With r²SCAN+rVV10, we obtain for a free-standing (001) film of 6 cation layers cut from polar orthorhombic (Pca21) Hf0.5Zr0.5O2 (polar axis c, Hf and Zr in alternate planes, at +1.5% biaxial strain, with 1 × (OH⁻ added on the positive face and H⁺ added on the negative face) per 27 Å² cell) (remark: not checked against measurements) an average bond length of 2-fold coordinated O at the positive polar surface of 2.00 angstrom, an average Bader charge of O_2c on the P+ surface of -1.29 e, an average bond length of 4-fold coordinated O at the positive polar surface of 2.23 angstrom, an average Bader charge of O_4c on the P+ surface of -1.37 e, a ⟨d(M–OH)⟩ for μ_2-OH on the P+ face of 2.27 angstrom and a mean net charge from Bader analysis of OH with 2 cation neighbours on the polarisation's positive face of -0.71 e.